evGW0@r2SCAN predicts that CsAgSnCl6 (P312) has a calculated min. direct gap of 5.004 eV. r²SCAN gives Na4BeAs2 (R-3m) (remark: without LO-TO splitting) a top zone-centre optical mode of 816 cm⁻¹.